ZrGe3Si2N8 (R-3m), C-for-N substitution (CN) (next to 1 Si), 1 in 16
functional: PET-OMat-S (machine-learned potential)
substitution energy: 3.14 eV

HgCdTe2 (R3m), In-for-Hg substitution (InHg), 1 in 7
functional: PBE+D3
remark: doubtful
substitution energy: -0.32 eV

MoTaSe4 (P-6m2), As-for-Se substitution (AsSe) (next to 3 Ta), 1 in 16
functional: vdW-DF-C09
remark: doubtful: it includes the strain energy of another functional's geometry
substitution energy: 1.68 eV

BiSb3Se3Te3 (Cm), As-for-Se substitution (AsSe) (site 2 of 3), 1 in 9
functional: PBE+D3(BJ)
substitution energy: 0.92 eV

Al4GaInAs6 (P2), Sn-for-As substitution (SnAs) (next to 4 Al), 1 in 12
functional: r²SCAN
substitution energy: 2.50 eV

cristobalite-type boron phosphate, Si-for-P substitution (SiP), 1 in 5
functional: r²SCAN
remark: doubtful
substitution energy: 1.57 eV

ScGaAlN3 (P3m1), Cd substituting for Ga (site 2 of 2), 1 in 6
functional: MACE-MPA-0+D3(BJ) (machine-learned potential)
substitution energy: 2.63 eV

Pd2As (P31m), Si substituting for As (site 1 of 2), 1 in 9
functional: r²SCAN
substitution energy: -0.87 eV